Computed values

At the PET-OMat-S (machine-learned potential) level, a neutral Y vacancy (VY) (site 2 of 3) in Y6ScGaN8 (R-3m) (48-atom cell, chemical potentials of the pure elements) shows a defect formation energy of 8.20 eV.